DFT results

gaseous PH(NEt2)2, name: bis(diethylamino)phosphine by ωB97X-D3(BJ) → Hirshfeld charge on the P atom 0.14 e, Hirshfeld charge on the lone H on the central P -0.02 e, Hirshfeld charge on each diethylamido ligand -0.06 e